Simulation summary

CaMgAg₂ in R3̄m by r2SCAN => maximum ρλ over the transport axes 15.8 ×10⁻¹⁶ Ω m²
TaPt12Al3 in P4/mmm by r2SCAN => maximum ρλ over the transport axes 29.2 ×10⁻¹⁶ Ω m²
Ca3Ni2Sn4 in C2/m by r2SCAN => maximum ρλ over the transport axes 54.6 ×10⁻¹⁶ Ω m²
Y₆SnP₂Te₃ in C2/m by r2SCAN+rVV10 => maximum ρλ over the transport axes 45.3 ×10⁻¹⁶ Ω m²
ScMn₂Sn₂ in I4/mmm by r2SCAN => maximum ρλ over the transport axes 26.0 ×10⁻¹⁶ Ω m², current spin polarisation P 27 %
Pt9CuSb2 in P4/mmm by r2SCAN => maximum ρλ over the transport axes 30.3 ×10⁻¹⁶ Ω m²
Sc₆NiAg₂ in Amm2 by r2SCAN => maximum ρλ over the transport axes 29.5 ×10⁻¹⁶ Ω m², current spin polarisation P 1 %
La2NiGeN in P21/m by r2SCAN => maximum ρλ over the transport axes 106 ×10⁻¹⁶ Ω m²
LiNdGe₂ in Pnma by r2SCAN => maximum ρλ over the transport axes 50.4 ×10⁻¹⁶ Ω m²
EuMn₂GeN in Cmcm by r2SCAN => maximum ρλ over the transport axes 155 ×10⁻¹⁶ Ω m², current spin polarisation P -13 %
ScIr₄Ge₂ in P4₂/mnm by r2SCAN => maximum ρλ over the transport axes 24.3 ×10⁻¹⁶ Ω m²
Sr₂Ga₃Al in Fmmm by r2SCAN => maximum ρλ over the transport axes 38.5 ×10⁻¹⁶ Ω m²